| formula | space group | case | method | remark | result |
|---|---|---|---|---|---|
| Al(CH3)3 adsorbed on the Al-terminated Al3Ti(110) surface | - | - | detailed balance with unit sticking on r2SCAN+rVV10//rev-vdW-DF2 | the same calculation in rev-vdW-DF2 missed its lab check on binding energies; some starts fell apart, so it may be short-lived | log10 of the desorption rate constant in s⁻¹ (200 °C) 6.9; log10 of the desorption rate constant in s⁻¹ (300 °C) 8.8; log10 of the desorption rate constant in s⁻¹ (400 °C) 10.1 |
| zinc-blende SiGe | F-43m | P migration by the interstitial mechanism, an ordered alloy, path: the lowest for long-range travel, charge +1 | DD-r2SCAN | a rival form or path lies close; not checked against measurements | migration volume (positive if pressure raises the barrier) -3.4 Å³; slope of the migration barrier with tensile biaxial strain in the (001) plane (minimum over orientations) -14 meV/%; slope of the migration barrier with tensile biaxial strain in the (001) plane (maximum over orientations) 78 meV/%; slope of the migration barrier with tensile strain under uniaxial stress along [110] (minimum over orientations) -75 meV/%; slope of the migration barrier with tensile strain under uniaxial stress along [110] (maximum over orientations) 96 meV/% |
| boron-doped wurtzite Al0.75Sc0.25N (8.33% of cation sites) | - | zero stress, one Al32Sc12B4N48 special quasirandom structure (SQS) | PBEsol | not checked against measurements | lattice constant a 3.211 Å; lattice constant c 4.950 Å |
| gaseous Cu(PMe3) | - | name: (trimethylphosphine)copper | binary-encounter-Bethe (BEB) theory on Hartree-Fock orbitals with an ωB97M-V threshold | not checked against measurements; Hartree-Fock's electronic state may differ from DFT's | peak total electron-impact ionization cross section 15.2 Å²; electron energy at the peak of the ionization cross section 74 eV |
| amorphous In-Zn oxide (In:Zn = 1:1) | - | O atom (bonded to 2 In and 2 Zn; 3.80 Å from the defect) at an O vacancy holding one H (charge +1; as H on metal; the missing O was bonded to 2 In and 1 Zn; nearest metals Zn at 1.9 Å, In at 1.9 Å, In at 2.1 Å, Zn at 3.4 Å and Zn at 3.5 Å) | LAK on r2SCAN geometries | such values missed their lab check; a learned potential made the glass | quadrupole coupling C_Q of ¹⁷O -2.28 MHz |
| cuprite Cu2O | - | interstitial Ru, Δμi = 0 for all elements, relative to the elemental phases | r2SCAN with HSE06 band edges | a lower state may be missing; the guest may have taken a host atom's site; not checked against measurements | formation energy with Fermi level in mid gap 3.51 eV; most stable charge with Fermi level in mid gap 1 e |
| Pca2₁ HfO2 | - | in-plane lattice fixed to the polar phase's (101) plane at +1% biaxial strain, most stable orientation of this phase | r2SCAN | not checked against measurements | shortest edge of the pseudocubic cell 5.045 Å; middle edge of the pseudocubic cell 5.080 Å; longest edge of the pseudocubic cell 5.271 Å |
| gas-phase dissociation Ir(NMe2)2⁺ → Ir(NMe2)⁺ + NMe2 | - | - | ωB97M-V//ωB97X-D3(BJ) | not checked against measurements; a ground state's spin is unsure | dissociation energy at 0 K 3.44 eV |
| β-Ga2O3 | C2/m | Sr on Ga's site, on the 4i site with 6 O neighbours at a mean 2.00 Å | HSE06 | a lower state may be missing; not checked against measurements | emission width at 300 K (electron capture at charge 0) 0.73 eV |
| cubic CaF2 | - | interstitial B | r2SCAN with HSE06 band edges | a lower state may be missing | zero phonon line (hole capture at charge +1) 5.22 eV; relaxation energy (hole capture at charge +1) 2.95 eV; mean phonon energy (hole capture at charge +1) 55 meV; lower bound on the Huang Rhys factor (hole capture at charge +1) 53.8; classical barrier to nonradiative capture (hole capture at charge +1) 0.44 eV; emission width at 300 K (hole capture at charge +1) 1.07 eV |
| an isolated pair of neutral Mn and Ta atoms | - | lowest electronic state found, positive if the Ta end is positive | scalar-relativistic r2SCAN | - | dipole moment (0.7 Å apart) 2.17 D; dipole moment (0.8 Å apart) -0.40 D; dipole moment (0.9 Å apart) -0.46 D; dipole moment (1 Å apart) -0.45 D; dipole moment (1.1 Å apart) -0.40 D; dipole moment (1.2 Å apart) -0.45 D |
| reaction of HF with GeCl2(OH)–OGeH3 (model compound for GeO2) that cleaves the Ge–O linkage in aqueous solution | - | plus 3 explicit H2O, etchant conc. 1 M, proceeding associatively | ωB97M-V/SMD//B3LYP-D4 | this method missed its lab check; the vibrations don't confirm a saddle | gas-phase electronic part of the Gibbs energy barrier at 25 °C -48.2 kJ/mol; continuum solvation part of the Gibbs energy barrier at 25 °C 30.6 kJ/mol; zero-point part of the Gibbs energy barrier at 25 °C 6.8 kJ/mol; thermal enthalpy part of the Gibbs energy barrier at 25 °C 1.0 kJ/mol; entropic (-TΔS) part of the Gibbs energy barrier at 25 °C 50.7 kJ/mol |
| amorphous Ga-Zn oxide (Ga:Zn = 1:5) | - | Zn atom (with a share of the trapped electrons; neighbours O at 2.00, 2.00 and 2.18 Å; nearest metal Zn at 2.41 Å; 2.6 Å from the defect) at interstitial H (charge -1; as a hydroxyl; nearest metals Zn at 2.5 Å, Zn at 2.5 Å, Zn at 2.6 Å, Zn at 2.6 Å and Zn at 3.1 Å) | r2SCAN | such values missed their lab check; a learned potential made the glass; metals trap two of the electrons, and in HSE06 such forms are almost never as stable as charge +1; includes a lasting rearrangement of the glass | quadrupole coupling C_Q of ⁶⁷Zn 19.2 MHz; field-gradient asymmetry η 0.34 |
| polar orthorhombic (Pca21) Hf0.5Zr0.5O2 with Gd on 6.25% of the cation sites and compensating vacancies on 1.56% of the O sites | - | Hf15Zr15Gd2O63 SQS (one configuration), (001) film strained biaxially by -1%, collective polarization reversal with role reversal of polar and spacer layers | r2SCAN | the same calculation in r2SCAN+rVV10 missed its lab check; real films switch at far lower fields | intrinsic coercive field from the path's steepest slope (forward) 10.9 MV/cm; intrinsic coercive field from the path's steepest slope (backward) 7.2 MV/cm |
| m-ZrO2 | - | pair made of a Cl-for-O substitution and an Y-for-Zr substitution, charge state +4, 3-fold coordinated O site, C1 symmetry | r2SCAN | the structure may be metastable in r2SCAN; may depend on the cell's size and k-points | mean distance from Cl to 2 O neighbours (for the defect's Cl) 1.855 Å; net spin moment 0 μB |
| the gas-phase reaction Mo(CO)5(NCMe) → Mo(CO)5 + MeCN | - | NCMe: acetonitrile | a collision-limit estimate on PBE0-D3(BJ) | not checked against measurements | log10 of an upper bound on the high-pressure rate constant in s⁻¹ (200 °C) 4.1; log10 of an upper bound on the high-pressure rate constant in s⁻¹ (300 °C) 6.5; log10 of an upper bound on the high-pressure rate constant in s⁻¹ (400 °C) 8.3 |